First-principles data

Crystal, Symmetry, Case, Theory, Remark, Result
wurtzite AlN, P63mc, "vacancy of Al next to a vacancy of N, net spin 0 μB at charge +2 and 1 μB at charge +1", r2SCAN, the spin is unsure; may be a broken-symmetry spin state; such energies were too low in their lab check, "vertical emission energy for radiative electron capture at charge state +2 3.70 eV; vertical absorption energy for exciting an electron from the defect at charge +1 to the conduction band 4.74 eV; vertical emission energy for radiative capture of a hole by the defect in charge state +1 0.16 eV; vertical excitation energy from the VBM to the defect level, initial charge state +2 1.21 eV"
amorphous phase of InGaZnO4 (3 K/ps quench), -, "Ga atom (bonded to 4 O; 2.70 Å from the defect) at an O vacancy (charge +2; the missing O was bonded to 2 In and 2 Zn; nearest metals Zn at 2.1 Å, In at 2.2 Å, In at 2.3 Å, Zn at 2.5 Å and Ga at 2.7 Å)", HSE06 on r2SCAN geometries, such values missed their lab check; a learned potential made the glass; includes a lasting rearrangement of the glass, quadrupole interaction constant C_Q of the ⁷¹Ga nucleus 15.1 MHz
h-BN, -, "C(B)-V(B) pair, at the measured lattice, charge -1, Cs symmetry, local vibrational mode: the only one, mainly a stretch of N-C", r2SCAN, -, ¹²C→¹³C isotope shift of the harmonic frequency for the defect's C atom -30.3 1/cm; change in harmonic vibrational frequency upon ¹⁵N labeling of one ¹⁴N located 1.27 Å from the C of the defect -19.9 1/cm
amorphous In-Ga-Zn-O (In:Ga:Zn = 5:1:6), -, "O atom (of a hydroxyl; neighbours In at 2.12 Å (which has 5 O), In at 2.14 Å (5 O), In at 2.63 Å (6 O); H at 0.991 Å; 0.99 Å from the defect) at interstitial H (charge +1; as a hydroxyl; nearest metals Ga at 2.6 Å, In at 2.7 Å, In at 2.8 Å, In at 2.9 Å and Zn at 3.3 Å)", LAK with a full core hole on r2SCAN geometries, such values missed their lab check; a learned potential made the glass, chemical shift of the O K absorption edge onset vs. the same atom with the defect absent 2.30 eV; O K-edge XAS centroid shift vs. the same atom in the defect-free structure 1.32 eV
diamond cubic Si, Fd-3m, "Se on Si's site next to Sn on Si's site, net spin 1 μB at charge +1 and 0 μB at charge 0", HISS, "from an extrapolated curve; such barriers missed their lab check, and real ones can be far lower", "classical e⁻ capture barrier (CCD curve crossing, q_initial = +1) 0.78 eV"
V impurity at the bcc-Mo Σ11(332)[1-10] STGB, -, "solute at the most compressed Mo site of the GB, 1 atom per 0.93 nm²", r2SCAN, this method missed its lab check, E_seg vs. substitutional solute in bulk Mo (E_seg < 0: segregation favored) 0.07 eV
regular Si-Si bond with added 2 Cl near the interface of SiO2 on Si(001) (model 2), -, "Si side of interface 1, d = 1.9 Å", HSE06, one site in one model; one charge is only metastable; the defect moves or rebonds away from this site; its rebonding leaves an atom further out short of a bond; its depth differs with its charge; this method missed its lab check, "Et − Ev (+2/0), Si -0.42 eV; Et − Ev (+1/0), Si -0.55 eV"
organosilicate glass (SiCOH) with 25% of its bridges as Si-CH2-Si (Si32C16O48H32 model), -, "reaction Si-C + CH3OH → Si-OCH3 + H-C of one molecule with one Si-C bond, at the saddle point for cleavage of one 1.86 Å bond selected for a low-lying TS, attacked Si coordinated to 3 O and 1 C, departing C to 2 H and 2 Si at 110°, 110° and 112° relative to that bond", r2SCAN+rVV10, the glass is a bond-switching model, wavenumber of the imaginary mode with the remaining glass immobilised 1076 1/cm; leaving-group distance d(Si–C_lg) at the attacked Si 2.32 Å; separation between the Si under attack and the incoming molecule's O 1.76 Å; separation between the incoming molecule's O and the transferred H 1.14 Å; separation between the departing carbon and the hydrogen being transferred 1.44 Å
Σ5 (210)[001] symmetric tilt coincidence-site-lattice boundary in CsCl-type RuAl with Ni occupying the Ru site, -, solute coverage of one atom per 1.19 nm², RPBE, not checked against measurements, "minimum segregation energy over all sites, relative to a substitutional site in bulk RuAl (negative if bound) 0.09 eV"
formation of CH3Si(CH3)2GeH3 from SiH(CH3)3 and GeH2 via gas-phase insertion, -, -, transition-state theory with Eckart tunneling on PBE0-D3(BJ)//ωB97X-D3(BJ), "the same calculation in ωB97M-V missed its lab check on rates; a lower saddle may exist; overstated, as the saddle lies below the reactants; may be far slower at low pressure", common logarithm of the high-pressure limiting rate coefficient in cm³ molecule⁻¹ s⁻¹ at 100 °C -9.4; common logarithm of the high-pressure limiting rate coefficient in cm³ molecule⁻¹ s⁻¹ at 200 °C -9.4; common logarithm of the high-pressure limiting rate coefficient in cm³ molecule⁻¹ s⁻¹ at 300 °C -9.5; common logarithm of the high-pressure limiting rate coefficient in cm³ molecule⁻¹ s⁻¹ at 400 °C -9.8
"(001)-(2×1) surface of Ge, clean away from the reaction site", -, "reaction SH* → S* + H* (decomposition of an adsorbed fragment; the group's H moves to a surface Ge atom that is bonded to its site, and its S atom bonds to a surface Ge atom that is two bonds from its site) at neighbouring atoms of two dimers in one row (Ge-SH and Ge-H), A = 2.56 nm² per surface cell", rev-vdW-DF2//r2SCAN+rVV10, not checked against measurements, ΔE to the best-site product found -0.02 eV
"Si0.5Ge0.5(100)-(2×1), with one F on each dimer atom", -, "etch step (*Ge)(*Si)(*SiF)GeF + F2(g) → (*Ge)(*Si)GeF2 + *SiF2 (F2 breaking the Ge-Si dimer bond), at the Ge that starts bonded to F at 1.75, Si at 2.40, Si at 2.47 and Ge at 2.44 Å, whose 2.47 Å bond breaks, 1.22 nm² cell", r2SCAN+rVV10, one random arrangement of the alloy, ZPE(product) − ZPE(separated reactants) 0.06 eV
Q³ α-cristobalite SiO2(101) surface (4.9 SiOH nm⁻²), -, "band of the O-H stretch of weakly hydrogen-bonded OH bonded to Si (the lower in wavenumber of 2 such; one mode per cell) at the reacting site before the step O-H* + Si(nPr)Cl3 → O-SiCl3* + C3H8, in-plane cell area of 1.6 nm²", r2SCAN+rVV10, such values missed their lab check in r2SCAN+rVV10, harmonic frequency 3697 1/cm; vibrational wavenumber in the harmonic approximation with hydrogen exchanged for deuterium 2693 1/cm
zero-bias MIM junction of FE Hf0.5Zr0.5O2(001) (Pca2_1) with W(110) on both sides, -, "8 cation planes thick, ordered alloy, bcc W strained to fit the film, abrupt single-domain model, polarization counted from cubic fluorite, with V in place of all the outermost cations and 1/2 O added for each outermost cation at its top interface, polarized away from the top interface, at the interface that the polarization points toward", r2SCAN+rVV10, not checked against measurements, 2D density of O(film)···W(electrode) close contacts 8.8 per nm²; shortest O(film)–W(electrode) distance 2.02 Å; interatomic distance averaged over O(film)···W(electrode) contacts 2.08 Å; 2D density of Zr(film)···W(electrode) close contacts 15.1 per nm²; shortest Zr(film)–W(electrode) distance 2.83 Å; interatomic distance averaged over Zr(film)···W(electrode) contacts 3.27 Å
zincblende GaP, -, "C diffusing interstitially, path: the lowest for long-range travel, charge +2", HSE06, not checked against measurements, "activation barrier for hopping 1.32 eV; migration volume ΔVm = ∂Em/∂P 4.1 Å³; strain derivative of the migration barrier for biaxial strain in the (001) plane (tensile positive), minimum over orientations -72 meV/%; biaxial strain sensitivity of the activation energy for migration, (001) plane, tension positive, signed maximum over orientations 68 meV/%; (∂Em/∂ε)_min over orientations, uniaxial stress along [110], tension positive -66 meV/%; upper limit over orientations of the slope of hopping barrier versus tensile strain, uniaxial loading along [110] 66 meV/%"
MoS2, -, "primary knock-on molybdenum atom, 2H, PKA with 6 S neighbours, 150 atoms, T = 0 K, r2SCAN+rVV10 lattice, direction [0.69 0.31 -1 -0.51], 31° from the closest bond vector, passing 1.2 Å from the S atom 2.1 Å ahead", r2SCAN molecular dynamics, not checked against measurements; from the kinematics of one head-on collision with a free atom, minimum xenon ion kinetic energy to reach the recoil threshold for any stable defect 22.1 eV; electron beam energy threshold for any lasting displacement damage 596 keV
"indium gallium oxide (amorphous, 1 In per 2 Ga)", -, "O atom (neighbours Ga at 1.87 Å (which has 5 O), Ga at 2.06 Å (5 O), In at 2.24 Å (5 O), In at 2.51 Å (6 O)), undefected host, quenched structure no. 5, broadening width 1 eV, energies corrected to reproduce the experimental peak in ZnO", LAK with a full core hole on r2SCAN geometries, such values missed their lab check; a learned potential made the glass, oxygen K-edge XAS onset (0.25 Mb cross-section threshold) 532.25 eV; normalized first moment of the O K-edge XAS spectrum over 528–548 eV 538.28 eV; 1st peak energy in O K-XANES (of 2 peaks) 535.7 eV; energy of the 2nd of 2 peaks in the O K-edge XANES 537.5 eV
Ru(0001) with one hcp-bound O atom per four top-layer Ru atoms (2×2 periodicity), -, "C atom (in C2H5Zn; bonded to 2 H, C and Zn) of reacted ZnEt2 (split into C2H5Zn (on Ru) and C2H5 (on Ru)), surface coverage 0.57 nm⁻²", PBEsol ΔSCF on r2SCAN+rVV10 geometries, not checked against measurements; other products may be lower, "core-level C 1s binding-energy shift (relative to C bonded to 2 H, C and Zn in gaseous ZnEt2, after adding the adsorbate-free surface's work function) -1.10 eV"
α-Al2O3, R-3c, "Ag on Al's site, charge +1, spin 1/2, about C1 symmetry, nucleus: O with 4 Al at 1.84 to 2.01 Å, 4.22 Å from the atom with the most spin", DD-PBE0 on HSE06 geometries, -, isotropic hyperfine parameter a for ¹⁷O -5.79 MHz; electron–nuclear dipolar coupling constant T for ¹⁷O (A∥ = A_iso + 2T) -2.97 MHz; ¹⁷O quadrupole coupling constant 2.18 MHz; net spin within the atom's Voronoi cell 0.016 electrons
amorphous HfF4, -, "ligand transfer F* + SiCl3(CH3) → Cl* + SiFCl2(CH3), which hands Cl to a top Hf atom (originally bonded to 6 F), 1.39 nm² cell", r2SCAN+rVV10, not checked against measurements; one site of one small amorphous model, "reactant adsorption energy before reaction (negative means binding) -0.65 eV; overall reaction energy, separated reactants to separated products -0.34 eV; energy of the adsorbed products relative to the separated reactants, before desorption -0.93 eV; desorption energy of the gaseous reaction product 0.60 eV"
O vacancy with added N near the amorphous HfO2/amorphous In2O3 interface, -, 2.4 angstroms inside the In2O3 (amorphous) from interface 1, HISS, one site in one model; a lower structure may be missing; includes a wider rearrangement of the stack; not checked against measurements, "Eb(N) at EF = EV of a-In2O3 (vs. free N atom, Eb > 0 means bound) 8.44 eV; Eb(N) at EF = midgap of a-In2O3 (vs. free N atom, Eb > 0 means bound) 3.99 eV"
amorphous In-Ga-Zn-O (In:Ga:Zn = 4:2:3), -, "Ga atom (neighbours O at 1.85, 1.94, 1.98 and 2.09 Å; H at 1.69 Å; nearest metal Zn at 2.82 Å; 1.69 Å from the defect) at an O vacancy holding one H (charge 0; as H on metal; the missing O was bonded to 2 In and 1 Zn; nearest metals Zn at 1.9 Å, In at 1.9 Å, In at 2.9 Å, In at 2.9 Å and Ga at 3.2 Å)", r2SCAN, a learned potential made the glass; this form is never the stable one in HSE06, l = 0 component of the spin population in the atom's PAW augmentation sphere 0.014 electrons; atomic p spin population (PAW sphere) 0.020 electrons; d-orbital spin population in the atom's PAW sphere 0.007 electrons
reaction Ni(Me-amd)2* + H* → Ni(Me-amd)* + HMe-amd* on Ni/Si-terminated NiSi(111) precovered with 2.6 H per nm², -, "1.54 nm² cell, HMe-amd: N,N'-dimethylacetamidine, Me-amd: N,N'-dimethylacetamidinate", r2SCAN+rVV10//rev-vdW-DF2, the same calculation in rev-vdW-DF2 missed its lab check on clean surfaces' barriers; the clean surface's cell may differ in width, "transition-state destabilization relative to the clean surface, both energies referenced to the gas (positive = less stable) 0.18 eV"
Mg at the Σ5(001) twist GB in fcc Ir, -, "on Ir sites, solute coverage 1.35 atoms/nm²", r2SCAN, -, "min. Mg-Ir interatomic distance, d_min 2.78 Å; Bader-analysis charge state of the magnesium solute (negative = electrons gained) 1.65 e; change in grain boundary normal expansion with respect to the clean boundary 0.01 Å"
amorphous In-Ga-Zn-O (In:Ga:Zn = 1:4:1), -, "In atom (neighbours O at 2.14, 2.14, 2.20, 2.22 and 2.31 Å; nearest metal Zn at 3.06 Å; 2.12 Å from the defect) at an O vacancy with one H 4.3 Å away (charge 0; as H on metal; the missing O was bonded to 3 Ga; the metals nearest to the vacant site are Ga at 1.7 Å, Zn at 2.0 Å, In at 2.1 Å, Ga at 3.1 Å and Zn at 3.4 Å)", HSE06 on r2SCAN geometries, not checked against measurements; a learned potential made the glass; this method's Ga and In couplings were 30 to 70% too small in two measured radicals; the isotropic part lacks core polarization; this form is never the stable one in HSE06, A_iso(¹¹⁵In) 960 MHz; A_min(¹¹⁵In) (hyperfine principal value of smallest magnitude) 918 MHz; principal hyperfine parameter Aii of ¹¹⁵In (second largest in magnitude) 919 MHz; largest-magnitude principal value of the ¹¹⁵In hyperfine tensor 1044 MHz
gaseous ZrFCl3, -, name: trichlorofluorozirconium, binary-encounter-Bethe (BEB) theory on G0W0 levels//ωB97X-D3(BJ), not checked against measurements, peak total electron-impact ionisation cross-section 14.8 Å²; electron energy E_max at peak ionization cross section 76 eV
β-Si3N4, P63/m, "Fe on Si's site, in its lowest form at each charge", r2SCAN, the supercell may bias an open shell's anisotropy; not checked against measurements, "lowest principal value of the defect elastic dipole, q = -2, Fermi energy at the valence-band maximum (expansion positive) 11.6 eV; middle eigenvalue of the elastic dipole tensor, charge state -2, EF at the valence band maximum (positive for lattice expansion) 17.1 eV; largest principal value of the elastic dipole tensor in charge state -2 with the Fermi level at the VBM (positive for lattice expansion) 20.2 eV"
the reaction Sc(N(CH3)2)3(g) + 3 Al(CH3)3(g) → Al3Sc(s) + 3 CH3NCH2(g) + 3 C2H6(g) + 3 CH4(g), -, -, CCSD(T) with measured sublimation enthalpies and rev-vdW-DF2's formation energy of the solid, -, "change in enthalpy on reaction, ΔH, at 298 K -0.94 eV"
gas-phase reaction Al(CH3CH(CH3)O)(CH3)2 + Si(NH2)(OSiH3)3 → Al(NHSi(OSiH3)3)(CH3)2 + CH3CH(CH3)OH, -, second reactant: a molecular model of an amino group on oxide; surface modeled: silicon oxynitride, collision-limit rate theory on ωB97M-V//ωB97X-D3(BJ), "not checked against measurements; no saddle was found, and the real rate may be far lower; the pair has a much lower bound form, so the molecule may stay on the site instead; the new group bends back onto the metal, which a surface may not allow; the path was sought to a higher form of the product, so it may be slower", upper bound on log10(k∞/cm³ molecule⁻¹ s⁻¹) at 100 °C -13.7; upper bound on log10(k∞/cm³ molecule⁻¹ s⁻¹) at 200 °C -13.1; upper bound on log10(k∞/cm³ molecule⁻¹ s⁻¹) at 300 °C -12.7; upper bound on log10(k∞/cm³ molecule⁻¹ s⁻¹) at 400 °C -12.4
La/V co-doped tetragonal HfO2 (P42/nmc) with 6.25% La and 6.25% V on the cation sites, -, "relaxed lattice parameters and positions (zero stress), one Hf28La2V2O64 SQS, no configurational averaging", HSE06, "the same calculation in r2SCAN+rVV10 missed its lab check; the tetragonal cell is distorted, and is tetragonal only on average; the cell is held, and may deform if free; linear only in small fields", "mean strain-clamped static permittivity, electronic plus ionic 39.1; smallest eigenvalue of the static εr tensor at zero strain change 22.1; intermediate principal static dielectric constant (strain-clamped) 45.4; highest principal static k value at fixed strain 49.6"
Cl adatom on Al/Ni-terminated NiAl(110) pre-dosed with CH3 at 7.5 nm⁻², -, in-plane cell area 0.94 nm², r2SCAN+rVV10//rev-vdW-DF2, the same calculation in rev-vdW-DF2 missed its lab check on clean surfaces; the layer has a lower arrangement that the search missed, "adsorption energy E_ads (negative = bound) -3.81 eV; E_ads − E_ads(clean surface), positive if weaker -0.36 eV"
bare rutile GeO2(110), -, "ordered monolayer of the amine C6H7N (R-NH2 → RNH2*, R = phenyl), 3.74 molecules per nm², 2 per cell", rev-vdW-DF2, this kind of calculation missed its lab check; sensitive to the slab's thickness; not every molecule is bonded to the surface, "molecular layer thickness, taken as the vertical distance from the uncoated surface's top atom to the layer's top atom, H not counted 4.0 Å"